DFT results

BEEF-vdW, on RPBE's structures predicts that the (10-10) surface of Li2Pt (space group P6/mmm) (slab: large) has an E_ads of CO (BEEF-vdW) of -1.68 eV.
BEEF-vdW, on RPBE's structures predicts that a (1 3 0)-oriented surface of orthorhombic V3GaC (space group #63) has an E_ads of CO (BEEF-vdW) of -1.80 eV.
BEEF-vdW, on RPBE's structures predicts that a (1 1 1)-oriented surface of cubic Ta3V3C (space group #227) has an E_ads of CO (BEEF-vdW) of -3.01 eV.
BEEF-vdW, on RPBE's structures gives a (1 0 0)-oriented surface of cubic Zr4BN3 (space group #221) an E_ads of CO (BEEF-vdW) of -1.34 eV.
BEEF-vdW, on RPBE's structures predicts that a (1 1 0)-oriented surface of half-Heusler TiRhSb has an E_ads of CO (BEEF-vdW) of -1.54 eV.
BEEF-vdW, on RPBE's structures gives a (1 1 0)-oriented surface of tetragonal Nb2W3 (space group #139) an E_ads of CO (BEEF-vdW) of -2.01 eV.
BEEF-vdW, on RPBE's structures gives a (10-10)-oriented surface of hexagonal Ni2SbTe (space group #187) an E_ads of CO (BEEF-vdW) of -1.07 eV.
BEEF-vdW, on RPBE's structures gives a (1 1 0)-oriented surface of tetragonal HfTaV4 (space group #123) (slab: large) an E_ads of CO (BEEF-vdW) of -3.05 eV.
BEEF-vdW, on RPBE's structures predicts that the (221) surface of Mo2IrB2 (space group Pnnm) has an E_ads of CO (BEEF-vdW) of -1.68 eV.
BEEF-vdW, on RPBE's structures predicts that a (10-11)-oriented surface of hexagonal TiB2 has an E_ads of CO (BEEF-vdW) of -1.35 eV.
BEEF-vdW, on RPBE's structures gives a (1 0 0)-oriented surface of tetragonal Ta3Ru5B2 (space group #127) an E_ads of CO (BEEF-vdW) of -2.33 eV.
BEEF-vdW, on RPBE's structures predicts that the (111) surface of fluorite-type CoSi2 (space group Fm-3m) has an E_ads of CO (BEEF-vdW) of -1.39 eV.
BEEF-vdW, on RPBE's structures predicts that a (1 3 0)-oriented surface of orthorhombic V4SiC2 (space group #63) has an E_ads of CO (BEEF-vdW) of -1.54 eV.
BEEF-vdW, on RPBE's structures gives the (110) surface of RhCuAl2 (space group Fm-3m) an E_ads of CO (BEEF-vdW) of -0.94 eV.
BEEF-vdW, on RPBE's structures gives a (0 0 1)-oriented surface of monoclinic W4B3 (space group #7) (slab: large) an E_ads of CO (BEEF-vdW) of -1.72 eV.
BEEF-vdW, on RPBE's structures predicts that the (20-1) surface of Hf3FeSi3 (space group C2/m) has an E_ads of CO (BEEF-vdW) of -1.97 eV.
BEEF-vdW, on RPBE's structures predicts that a (2 0 -1)-oriented surface of monoclinic Hf3CoGe3 (space group #12) has an E_ads of CO (BEEF-vdW) of -1.58 eV.
BEEF-vdW, on RPBE's structures gives a (0001)-oriented surface of 211 MAX phase Zr2AlC an E_ads of CO (BEEF-vdW) of -2.78 eV.
BEEF-vdW, on RPBE's structures gives the (001) surface of Hf3ZrO (space group Cm) an E_ads of CO (BEEF-vdW) of -3.12 eV.
BEEF-vdW, on RPBE's structures gives a (1 3 0)-oriented surface of orthorhombic Ta4SiC2 (space group #63) an E_ads of CO (BEEF-vdW) of -1.53 eV.
BEEF-vdW, on RPBE's structures predicts that a (0 0 1)-oriented surface of tetragonal LaPt5Ge2 (space group #139) (slab: large) has an E_ads of CO (BEEF-vdW) of -0.07 eV.
BEEF-vdW, on RPBE's structures gives a (01-12)-oriented surface of trigonal ZrTa2C3 (space group #164) (slab: large) an E_ads of CO (BEEF-vdW) of -0.76 eV.
BEEF-vdW, on RPBE's structures gives a (1 0 1)-oriented surface of tetragonal Pt3Ge (space group #140) an E_ads of CO (BEEF-vdW) of -1.53 eV.
BEEF-vdW, on RPBE's structures gives a (0 1 5)-oriented surface of orthorhombic Ti2PdCu2 (space group #71) (slab: large) an E_ads of CO (BEEF-vdW) of -1.89 eV.